{"formula": "ordered W0.5Mo0.5Se2", "case": "freestanding sheet, εyy = +3.6%, other strain components zero, y in-plane and ⊥ shortest lattice vector", "xc": "HSE", "calculated energy gap [eV]": 1.9}